When Y3Zr2N4 (space group C2/m, monoclinic) is calculated with r2SCAN meta-GGA, the crystal density is 6.08 g/cc, the energy above the lowest-energy combination of other phases is 42 meV/atom, the cohesive energy per atom is 6.49 eV/atom and the DOS(EF) is 0.29 per eV per atom.
Measurements on Na3NbO4 (monoclinic, C2/m) find a density of 3.84 g/cm³. When Na3NbO4 (space group Pmn21) is calculated with r2SCAN+U+rVV10, the crystal density is 3.05 g/cc.
Experimentally, ErCl3 (monoclinic, C2/m) has a density of 3.77 g/cm³ (298 K, X-ray density). We ran r2SCAN+rVV10 on ErCl3 (space group P63/mmc, hexagonal) and found that its crystal density is 3.66 g/cc and its energy above the lowest-energy combination of other phases is 116 meV/atom.
When Ba4InO (space group Cmcm) is calculated with vdW-DF-cx, the crystal density is 5.32 g/cc, the energy above the lowest-energy combination of other phases is 53 meV/atom and the DOS(EF) is 0.38 per eV per atom.
We ran r2SCAN meta-GGA on Zr2MoPd (space group Fm-3m, cubic) and found that its crystal density is 8.71 g/cc, its energy above the lowest-energy combination of other phases is 61 meV/atom, its cohesive energy per atom is 5.62 eV/atom and its DOS(EF) is 0.43 per eV per atom.
Experiment gives NaInW2O8 (P2/c) a density of 7.14 g/cm³ (X-ray density, X-ray diffraction). When NaInW2O8 (space group P2/c, monoclinic) is calculated with r2SCAN meta-GGA, the crystal density is 7.10 g/cc, the energy above the lowest-energy combination of other phases is -31 meV/atom and the cohesive energy per atom is 5.78 eV/atom.
We ran r2SCAN meta-GGA on La2W2O9 (space group P-1, triclinic) and found that its crystal density is 7.47 g/cc, its energy above the lowest-energy combination of other phases is -24 meV/atom and its cohesive energy per atom is 6.83 eV/atom.
We ran r2SCAN meta-GGA on Pb2Y2O7 (space group Fd-3m, cubic) and found that its crystal density is 7.71 g/cc, its energy above the lowest-energy combination of other phases is -35 meV/atom and its cohesive energy per atom is 5.39 eV/atom.
When LaMg3Ga2 (space group P6/mmm, hexagonal) is calculated with r2SCAN meta-GGA, the crystal density is 4.22 g/cc, the energy above the lowest-energy combination of other phases is 142 meV/atom, the cohesive energy per atom is 2.75 eV/atom and the DOS(EF) is 0.57 per eV per atom.
We ran r2SCAN meta-GGA on CuV2O6 (space group P-1) and found that its crystal density is 3.93 g/cc, its energy above the lowest-energy combination of other phases is -6 meV/atom and its cohesive energy per atom is 5.49 eV/atom.
We ran r2SCAN meta-GGA on Lu5Ni2Pb (space group I4/mcm, tetragonal) and found that its crystal density is 10.84 g/cc, its energy above the lowest-energy combination of other phases is 26 meV/atom, its cohesive energy per atom is 4.64 eV/atom and its DOS(EF) is 0.80 per eV per atom.
We ran r2SCAN meta-GGA on Ag2CdSiO4 (space group I-4) and found that its crystal density is 6.57 g/cc and its energy above the lowest-energy combination of other phases is 79 meV/atom.
When Mn3FeGe2 (space group Amm2, orthorhombic) is calculated with r2SCAN meta-GGA, the crystal density is 7.29 g/cc, the energy above the lowest-energy combination of other phases is 82 meV/atom, the cohesive energy per atom is 3.77 eV/atom and the DOS(EF) is 0.43 per eV per atom.
When pyrochlore Er2V2O7 is calculated with r2SCAN meta-GGA, the crystal density is 7.44 g/cc, the energy above the lowest-energy combination of other phases is 46 meV/atom and the DOS(EF) is 0.06 per eV per atom.
We ran r2SCAN meta-GGA on MnSn (space group P6/mmm, hexagonal) and found that its crystal density is 7.18 g/cc, its energy above the lowest-energy combination of other phases is 10 meV/atom, its cohesive energy per atom is 3.29 eV/atom and its DOS(EF) is 0.41 per eV per atom.
When Ag2HgSiO4 (space group Fmm2) is calculated with r2SCAN+rVV10, the crystal density is 7.48 g/cc, the energy above the lowest-energy combination of other phases is 81 meV/atom and the cohesive energy per atom is 4.16 eV/atom.